DFT results

model SiOCH: methylated a-SiO₂, 2.8 Si-CH₃ nm⁻², 1.4 OH nm⁻², reaction O-H* + Ru(acac)2(CO)2 → O-Ru(acac)(CO)2* + Hacac (Ru(acac)2(CO)2 = bis(acetylacetonato)dicarbonylruthenium) at a full inhibitor layer of (dimethylamino)trimethylsilane (bound by SiMe3(NMe2) + H* → SiC3H9* + C2H7N; 0.7 per nm²), 10 Pa gas pressure, 1.45 nm² cell | transition-state theory on r²SCAN+rVV10 (remark: not checked against measurements; from a constrained structure, not a true saddle; one patch of a glass that a learned potential made; the slab may have a lower form; the top may be a constrained point on the way into the layer; with estimated vibrations) | log10(r_net / s⁻¹) per site at 150 °C, competing reactions neglected: -15.6 | log10(r_net / s⁻¹) per site at 250 °C, competing reactions neglected: -12.1 | log10(r_net / s⁻¹) per site at 350 °C, competing reactions neglected: -10.1
amorphous HfO₂ with 6.7 OH/nm², reaction O-H* + GaMe3 → O-GaMe2* + CH4 (GaMe3 = trimethylgallium) at a full inhibitor layer of butanethiol (bound by BuSH + OH* → C4H9S* + H2O; 3.3 per nm²), less one molecule per cell,, 10 Pa gas pressure, 1.19 nm² cell | transition-state theory on ωB97M-V//r²SCAN+rVV10 (remark: not checked against measurements; one patch of a glass that a learned potential made; with estimated vibrations) | log10(r_net / s⁻¹) per site at 150 °C, competing reactions neglected: -2.0 | log10(r_net / s⁻¹) per site at 250 °C, competing reactions neglected: -2.0 | log10(r_net / s⁻¹) per site at 350 °C, competing reactions neglected: -2.0
amorphous MoO₃, OH coverage 4.1 nm⁻² (native MoOx model), reaction Ru(tmm)(CO)3 → Ru(tmm)(CO)2* + CO (Ru(tmm)(CO)3 = tricarbonyl(trimethylenemethane)ruthenium) at a full inhibitor layer of 3-hexyne (bound by hexyne + H* → C6H11*; 2.7 per nm²), 10 Pa gas pressure, 1.46 nm² cell | transition-state theory on r²SCAN+rVV10 (remark: not checked against measurements; an unconfirmed saddle; one patch of a glass that a learned potential made; with estimated vibrations) | log10(r_net / s⁻¹) per site at 250 °C, competing reactions neglected: -13.8 | log10(r_net / s⁻¹) per site at 350 °C, competing reactions neglected: -11.5
bare TiN(100), reaction [C4H9S]* + Y(MeCp)3 → MeCp* + [C4H9S]Y(MeCp)2 (Y(MeCp)3 = tris(methylcyclopentadienyl)yttrium) at a full inhibitor layer of butanethiol (bound by BuSH → C4H9S* + ½ H2; 5.6 per nm²), 1.78 nm² cell, gas at 10 Pa | transition-state theory on optB88-vdW//r²SCAN+rVV10 (remark: not checked against measurements; an inhibitor lifts off the surface, over an unknown barrier; from a constrained structure, not a true saddle; its electronic state is in doubt; the final products' energy is unknown; the reference layer relaxed to a lower form; with estimated vibrations) | log10(r_net / s⁻¹) per site at 150 °C, competing reactions neglected: -52.4 | log10(r_net / s⁻¹) per site at 250 °C, competing reactions neglected: -42.6 | log10(r_net / s⁻¹) per site at 350 °C, competing reactions neglected: -35.9
clean molybdenum (110) surface, reaction Mo(CO)6 → Mo(CO)5* + CO* at a full inhibitor layer of (dimethylamino)trimethylsilane (bound by SiMe3(NMe2) → SiC5H14N* + ½ H2; 2.0 per nm²), 10 Pa gas pressure, 1.54 nm² cell | transition-state theory on rev-vdW-DF2//r²SCAN+rVV10 (remark: not checked against measurements; from a constrained structure, not a true saddle; its electronic state is in doubt; the inhibitors move aside, over an unknown barrier; the rate leaves out the wait in a deeper state, so may be far too fast; the top may be a constrained point on the way into the layer; with estimated vibrations) | log10(r_net / s⁻¹) per site at 150 °C, competing reactions neglected: -9.1 | log10(r_net / s⁻¹) per site at 250 °C, competing reactions neglected: -8.0 | log10(r_net / s⁻¹) per site at 350 °C, competing reactions neglected: -7.2
clean tungsten (110) surface, reaction [C6H5N]H* + MoOCl4 → [C6H5N]MoCl4(OH)* at a full inhibitor layer of aniline (bound by aniline → C6H6N* + ½ H2; 2.7 per nm²), 10 Pa gas pressure, 1.48 nm² cell | transition-state theory on optB88-vdW//r²SCAN+rVV10 (remark: not checked against measurements; the product can fall back, so it assumes a further step that takes 1 s; with estimated vibrations) | log10(r_net / s⁻¹) per site at 250 °C, competing reactions neglected: -6.6 | log10(r_net / s⁻¹) per site at 400 °C, competing reactions neglected: -5.2 | log10(r_net / s⁻¹) per site at 550 °C, competing reactions neglected: -4.2
Cu₂O(100) with 5.6 bridging OH per 100 Å² (model for the native oxide on copper), reaction O-H* + HfCl4 → O-HfCl3* + HCl at a full inhibitor layer of acetylacetone (enol) (bound by Hacac + OH* → C5H7O2* + H2O; 2.8 per nm²), less one molecule per cell,, 10 Pa gas pressure, 1.43 nm² cell | transition-state theory on HSE06-D3(BJ)//r²SCAN+rVV10 (remark: not checked against measurements; the inhibitors move aside, over an unknown barrier; with estimated vibrations) | log10(r_net / s⁻¹) per site at 150 °C, competing reactions neglected: -2.0 | log10(r_net / s⁻¹) per site at 250 °C, competing reactions neglected: 0.9 | log10(r_net / s⁻¹) per site at 350 °C, competing reactions neglected: 2.8
Si0.5Ge0.5(100), with OH on each dimer's Si and H on its Ge, on alternate sides of the row, reaction O-[C3H9Si]* + MoCl5 → O-MoCl4* + [C3H9Si]Cl at a full inhibitor layer of (dimethylamino)trimethylsilane (bound by SiMe3(NMe2) + H* → SiC3H9* + C2H7N; 3.3 per nm²), less one molecule per cell,, 1.22 nm² cell, gas at 10 Pa | transition-state theory on HSE06-D3(BJ)//r²SCAN+rVV10 (remark: not checked against measurements; an electron may have moved between the precursor and the surface; its electronic state is in doubt; one random arrangement of the alloy; with estimated vibrations) | log10(r_net / s⁻¹) per site at 250 °C, competing reactions neglected: -12.6 | log10(r_net / s⁻¹) per site at 400 °C, competing reactions neglected: -10.0 | log10(r_net / s⁻¹) per site at 550 °C, competing reactions neglected: -8.3
bare WC(0001), W termination, reaction Mo(CO)6 → MoC4O4* + CO* + CO*, 10 Pa gas pressure, 0.88 nm² cell | transition-state theory on r²SCAN+rVV10 (remark: this method missed its lab check on sticking probabilities; a higher saddle may lie on the way; an upper limit; no saddle was found; other bonds change too) | log10(r_net / s⁻¹) per site at 150 °C, competing reactions neglected: 4.2 | log10(r_net / s⁻¹) per site at 250 °C, competing reactions neglected: 4.2 | log10(r_net / s⁻¹) per site at 350 °C, competing reactions neglected: 4.1 | log10(r_net / s⁻¹) per site at 450 °C, competing reactions neglected: 4.1
clean ruthenium (0001) surface, reaction Cu(hfac)2 → C10HCuF12O4* + H* (by C-H scission; Cu(hfac)2 = bis(hexafluoroacetylacetonato)copper), 10 Pa gas pressure, 1.57 nm² cell | transition-state theory on rev-vdW-DF2//r²SCAN+rVV10 (remark: this method missed its lab check on sticking probabilities; assumes that the H is carried off; crowded by its periodic images; the adsorbed molecule has a nearly broken bond) | log10(r_net / s⁻¹) per site at 150 °C, competing reactions neglected: -1.9 | log10(r_net / s⁻¹) per site at 250 °C, competing reactions neglected: 1.0 | log10(r_net / s⁻¹) per site at 350 °C, competing reactions neglected: 3.0 | log10(r_net / s⁻¹) per site at 450 °C, competing reactions neglected: 3.8
NiAl(110) (clean surface), reaction HfCp(NMe2)3 → C11H22HfN3* + H* (by C-H scission; HfCp(NMe2)3 = (cyclopentadienyl)tris(dimethylamido)hafnium), 10 Pa gas pressure, 0.92 nm² cell | transition-state theory on rev-vdW-DF2//r²SCAN+rVV10 (remark: this method missed its lab check on sticking probabilities; assumes that the H is carried off; crowded by its periodic images) | log10(r_net / s⁻¹) per site at 150 °C, competing reactions neglected: -3.7 | log10(r_net / s⁻¹) per site at 250 °C, competing reactions neglected: -3.7 | log10(r_net / s⁻¹) per site at 350 °C, competing reactions neglected: -3.8 | log10(r_net / s⁻¹) per site at 450 °C, competing reactions neglected: -3.8
amorphous Ta2O5 with 4.7 OH per nm², reaction SiMe3(NMe2) → SiMe3* + NMe2* (SiMe3(NMe2) = (dimethylamino)trimethylsilane), 1.27 nm² cell, gas at 10 Pa | transition-state theory on r²SCAN+rVV10 (remark: this method missed its lab check on sticking probabilities; one patch of a glass that a learned potential made; the product can fall back, so it assumes a further step that takes 1 s; the slab has a lower form; with estimated vibrations) | log10(r_net / s⁻¹) per site at 150 °C, competing reactions neglected: 0.0
amorphous WO3 with 4.1 OH per nm² (a model of tungsten's native oxide), carrying the product of O-H* + Ru(EtCp)(dmpd) → O-Ru(EtCp)* + Hdmpd, reaction Ru(EtCp)* + H2 → RuH* + EtCpH, 1.46 nm² cell, gas at 10 Pa | transition-state theory on rev-vdW-DF2//r²SCAN+rVV10 (remark: not checked against measurements; a lower path may exist; a structure isn't fully relaxed; one patch of a glass that a learned potential made; the precursor's own reaction is doubtful; the product can fall back, so it assumes a further step that takes 1 s; with estimated vibrations) | log10(r_net / s⁻¹) per site at 150 °C, competing reactions neglected: -12.7 | log10(r_net / s⁻¹) per site at 250 °C, competing reactions neglected: -12.4 | log10(r_net / s⁻¹) per site at 350 °C, competing reactions neglected: -12.3 | log10(r_net / s⁻¹) per site at 450 °C, competing reactions neglected: -12.2
amorphous InGaZnO₄ with 6.9 OH/nm², reaction Hf(NEtMe)4 → Hf(NEtMe)3* + NEtMe* (Hf(NEtMe)4 = tetrakis(ethylmethylamido)hafnium), 10 Pa gas pressure, 2.33 nm² cell | transition-state theory on optB88-vdW//r²SCAN+rVV10 (remark: r2SCAN+rVV10 missed its lab check on sticking probabilities; a higher saddle may lie on the way; a lower path may exist; includes a rearrangement of the surface; one patch of a glass that a learned potential made; the adsorbed molecule has a nearly broken bond; the product can fall back, so it assumes a further step that takes 1 s; the slab has a lower form; with estimated vibrations) | log10(r_net / s⁻¹) per site at 150 °C, competing reactions neglected: -11.0 | log10(r_net / s⁻¹) per site at 250 °C, competing reactions neglected: -9.0 | log10(r_net / s⁻¹) per site at 350 °C, competing reactions neglected: -7.6 | log10(r_net / s⁻¹) per site at 450 °C, competing reactions neglected: -7.0
a-Al₂O₃ (F coverage: 7.2 nm⁻²), reaction Ru(PhEt)(Et-chd) → Ru(PhEt)* + Et-chd (Ru(PhEt)(Et-chd) = (1-ethyl-1,4-cyclohexadiene)(ethylbenzene)ruthenium), 10 Pa gas pressure, 1.11 nm² cell | transition-state theory on HSE06-D3(BJ)//r²SCAN+rVV10 (remark: r2SCAN+rVV10 missed its lab check on sticking probabilities; a higher saddle may lie on the way; a lower path may exist; crowded by its periodic images; one patch of a glass that a learned potential made; the saddle may be that of another motion; the slab has a lower form) | log10(r_net / s⁻¹) per site at 150 °C, competing reactions neglected: -11.1 | log10(r_net / s⁻¹) per site at 250 °C, competing reactions neglected: -6.9 | log10(r_net / s⁻¹) per site at 350 °C, competing reactions neglected: -5.7 | log10(r_net / s⁻¹) per site at 450 °C, competing reactions neglected: -4.8
β-Si3N4(0001) with 6.0 OH and 6.0 NH per nm², carrying the product of Ru(chd)(CO)3 → Ru(chd)(CO)2* + CO, reaction Ru(chd)(CO)2* + H2 → Ru(chd)(CO)(H2)* + CO, 10 Pa gas pressure, 1.50 nm² cell | transition-state theory on optB88-vdW//r²SCAN+rVV10 (remark: not checked against measurements; the reference surface relaxed to a lower form; the slab has a lower form; with estimated vibrations) | log10(r_net / s⁻¹) per site at 150 °C, competing reactions neglected: -16.3 | log10(r_net / s⁻¹) per site at 250 °C, competing reactions neglected: -12.6 | log10(r_net / s⁻¹) per site at 350 °C, competing reactions neglected: -10.1 | log10(r_net / s⁻¹) per site at 450 °C, competing reactions neglected: -8.2